DFT (r2SCAN) run on InGaZnO4 in the amorphous state, O atom (bonded to 2 In and 1 Zn; 2.86 Å from the defect) at an O vacancy (charge +2; the missing O was bonded to 1 In, 1 Ga and 1 Zn; nearest metals Zn at 2.0 Å, Ga at 2.3 Å, In at 2.5 Å, Ga at 3.1 Å and Ga at 3.3 Å) (remark: not checked against measurements; a learned potential made the glass; without the cell's charged background, about 0.2 eV higher per unit of positive charge; with the core hole its sign may differ) finished: ΔE_B(O 1s, initial state) with respect to the pristine-film O average = -0.33 eV, O 1s BE shift (initial state only, same atom, defective minus pristine) = 0.29 eV